| crystal | space group | functional | result |
|---|---|---|---|
| Y4Al6O15 | #15 | r2SCAN meta-GGA | minimal coincident interface area (MCIA) with 4H-SiC(0001) at 2% tolerance 189 Å²; lattice mismatch strain on 4H-SiC(0001) (best simple match) 23.0 % |
| ordered Mg0.75Zn0.25Te | #215 | r2SCAN meta-GGA | minimal coincident interface area (MCIA) with 4H-SiC(0001) at 2% tolerance 205 Å²; lattice mismatch strain on 4H-SiC(0001) (best simple match) 16.4 % |
| Ba4Y3F17 | #1 | r2SCAN meta-GGA | minimal coincident interface area (MCIA) with 4H-SiC(0001) at 2% tolerance 107 Å² |